First-principles data

Within PBEsol+D3, Pb4HgZnTe6 [P3m1, #156] is found to have a hole mass (harmonic mean over directions) of 0.482 m_e.
Within WC, Pb3Hf2O7 [I4/mmm, #139] is found to have a hole mass (harmonic mean over directions) of 0.523 m_e.
Within TASK, Rb2LiAlH6 [P-3m1, #164] is found to have a hole mass (harmonic mean over directions) of 1.309 m_e.
Within GLLB-SC, Ti2Pt2GeSi [R3m, #160] is found to have a hole mass (harmonic mean over directions) of 0.671 m_e.